TaAuO3 in R-3c, No. 167, fixed AgTaO3 cell by DD-RSH-CAM -> calculated minimum direct band gap 3.109 eV
Al2Ni3PdTi2 in P-4m2, No. 115 by HSE06 -> DOS near EF (about ±0.2 eV) 0.585 states/eV per atom
CrV3Zr4Ge4 in C2/m, No. 12 by PBEsol -> enthalpy of formation -0.69 eV atom⁻¹
RhLiRbCsBr6 in P3m1, No. 156 by r2SCAN -> cell parameter a 7.477 Å, c-axis lattice parameter 6.434 Å, theoretical density 4.305 g/cm³, average nearest-neighbor distance 2.760 Å, shortest bond length from Li to its first coordination sphere 2.688 Å, distance from lithium to the furthest atom in its first coordination sphere 2.698 Å
SiGe in P-3m1 by CHGNet 0.3.0 (machine-learned potential) -> average volume per atom 22.0 Å^3/atom
AlCuLaSi2 in I-4m2, No. 119 by PBEsol -> compression modulus 101 GPa
LaAlSeS in Pm by PET-MAD-S 1.6+D3(BJ) (machine-learned potential) -> compression modulus 59 GPa
CaAg2Te2 in P-3m1 by r2SCAN (remark: doubtful: two programs disagree under PBEsol) -> linear thermal expansion coefficient parallel to the c axis at 300 K 3.029 ppm/K